Computed values

According to PBEsol, Cd2SiGeN4 (space group I-4, #82) (periodic 1/1 multilayer) has a mean electron mass of 0.21 m_e. At the PET-OMat-S (machine-learned potential) level, NbFeCo4 (space group F-43m, #216) shows a volume of 12.2 Å³/atom.